Simulation summary

formula & space group & functional & result \\
\hline
monoclinic GeN$_{2}$Zn & P2$_{1}$/c & r²SCAN & electrons per atom (filled shells, N 2p) 4.5; band centre from the valence band top (filled shells, N 2p) -3.15 eV \\
Au2InSb & Pm & r²SCAN & field gradient Vzz (In) -5.51 ×10²¹ V/m²; field gradient's asymmetry (In) 0.14; quadrupole coupling size (In) 103 MHz; highest NQR line (In) 17.1 MHz; field gradient Vzz (Sb) -1.28 ×10²¹ V/m²; field gradient's asymmetry (Sb) 0.67 \\
cubic Mn$_{3}$MoN & Pm-3m & r²SCAN & absorption of a small sphere in water (400 to 700 nm) 13 μm²/μm³; absorption of a small sphere in water (700 to 1350 nm) 4.0 μm²/μm³ \\
tetragonal CoMgP & P4/nmm & r²SCAN & wavelength (dip in reflectance) 560 nm; reflectance (dip in reflectance) 32 % \\
cubic CoIrNbZn & F-43m & r²SCAN & interband ε2 (0.5 eV) 40; interband ε2 (0.75 eV) 30; interband ε2 (1 eV) 21; interband ε2 (1.25 eV) 19; interband ε2 (1.5 eV) 19; interband ε2 (2 eV) 23 \\
NiPt3 & Pmmn & HSE & theoretical band gap 0.00 eV \\
SrIrSn & C2/m & r²SCAN & shear modulus 25.9 GPa; Young's modulus 66.8 GPa; Poisson ratio 0.29; density 8.35 g/cm³; hydrostatic bulk modulus 51.4 GPa; universal anisotropy index 1.3 \\
TlSn2VBr8 & P-1 & HSE & theoretical least direct gap 2.06 eV; theoretical band gap with spin-orbit coupling 2.01 eV \\
orthorhombic Ho$_{2}$S$_{4}$Zn & Pnma & r²SCAN & electron mass (along b) 0.35 m_e; electron mass (along a) 0.81 m_e; electron mass (along c) 2.1 m_e \\
Sr2MgPt3Ge4 & P-4m2 & r²SCAN & wavelength (dip in reflectance) 400 nm; reflectance (dip in reflectance) 27 % \\
tetragonal AsAuZr$_{4}$ & P4/mcc & r²SCAN & states at the Fermi level per eV per atom of its element (Zr 4d) 0.82; states at the Fermi level per eV per atom of its element (Au 5d) 0.14; states at the Fermi level per eV per atom of its element (As 4s) 0.017; states at the Fermi level per eV per atom of its element (As 4p) 0.12 \\
tetragonal CaGa$_{2}$N$_{2}$Sr & P4mm & r²SCAN & absorption of a small sphere in water (400 to 700 nm) 25 μm²/μm³; absorption of a small sphere in water (700 to 1350 nm) 7.6 μm²/μm³ \\
tetragonal CaIn$_{2}$Y$_{2}$ & P4/mbm & r²SCAN & log moment slope with log volume -0.28; hydrostatic bulk modulus 51.2 GPa \\
monoclinic Pu$_{2}$Se$_{6}$Tl$_{2}$U & C2/m & r²SCAN+rVV10 & formation energy -1.41 eV per atom \\
tetragonal LaLi$_{2}$NpO$_{2}$Se$_{2}$ & P4mm & r²SCAN & field gradient Vzz (Li) 0.034 ×10²¹ V/m²; field gradient's asymmetry (Li) 0.71; quadrupole coupling size (Li) 0.033 MHz; highest NQR line (Li) 0.018 MHz; field gradient Vzz (La) 7.94 ×10²¹ V/m²; field gradient's asymmetry (La) 0.00 \\
monoclinic InSnTe$_{3}$ & C2/m & r²SCAN+rVV10 & elastic constant (C46) -2.8 GPa \\
orthorhombic H$_{7}$MnNa$_{3}$ & Fmm2 & HSE & theoretical band gap 2.70 eV \\
triclinic Fe$_{3}$MnO$_{24}$P$_{6}$V$_{2}$ & P1 & r²SCAN+U & magnetisation 0.027 T \\
Er3FeGe3 & Cmcm & r²SCAN & elastic constant (C11) 169 GPa; elastic constant (C12) 45.4 GPa; elastic constant (C13) 62.8 GPa; elastic constant (C22) 198 GPa; elastic constant (C23) 36.3 GPa; elastic constant (C33) 167 GPa \\
trigonal Ga$_{2}$O$_{9}$SbSr$_{3}$ & P-3m1 & r²SCAN & resistivity times mean free path along worst axis 798 ×10⁻¹⁶ Ω m² \\
cubic Ga$_{6}$La$_{2}$Ni & Fm-3m & r²SCAN & permittivity at 633 nm (ε1) 0.39; permittivity at 633 nm (ε2) 26 \\
monoclinic Cs$_{2}$Nb$_{2}$O$_{7}$Sr & C2/m & r²SCAN & quadrupole coupling size (Sr) 4.97 MHz; highest NQR line (Sr) 0.821 MHz; field gradient Vzz (Nb) -11.7 ×10²¹ V/m²; field gradient's asymmetry (Nb) 0.05; quadrupole coupling size (Nb) 90.5 MHz; highest NQR line (Nb) 15.1 MHz \\
hexagonal Ho$_{3}$Rh$_{9}$Si$_{2}$Sn$_{3}$ & P-62m & r²SCAN & electrons per atom (filled shells, Ho 5d) 2.0; band centre from the Fermi level (filled shells, Ho 5d) -3.10 eV; electrons per atom (filled shells, Rh 4d) 8.4; band centre from the Fermi level (filled shells, Rh 4d) -2.88 eV; electrons per atom (filled shells, Sn 5s) 1.3; band centre from the Fermi level (filled shells, Sn 5s) -8.61 eV \\
NiFeIrO6 & P-31c & HSE & sizes of the largest moments within atomic spheres (Fe) 3.91 μB; sizes of the largest moments within atomic spheres (Ni) 1.64 μB; sizes of the largest moments within atomic spheres (Ir) 0.83 μB; sizes of the largest moments within atomic spheres (O) 0.19 μB \\